Compound	System	Functional	Remark	Stable charge with the Fermi level at the VBM of β-Ga2O3 [e]	Stable charge with the Fermi level at the CBM of β-Ga2O3 [e]
vacant oxygen site near the boundary between amorphous SiO<sub>2</sub> and the (-201) face of β-phase Ga<sub>2</sub>O<sub>3</sub>	1.2 Å into the β-Ga2O3 from interface 2, at a site bonded to 3 Ga + 1 Si	TASK	one site in one model; shallow levels aren't counted	2	0.00